Simulation summary

DFT-r2SCAN gives Y3IrSn3 in C2/m a states at the Fermi level per eV per atom of its element (Y 4d) of 0.86, a states at the Fermi level per eV per atom of its element (Ir 5d) of 0.51, a states at the Fermi level per eV per atom of its element (Sn 5s) of 0.020 and a states at the Fermi level per eV per atom of its element (Sn 5p) of 0.34.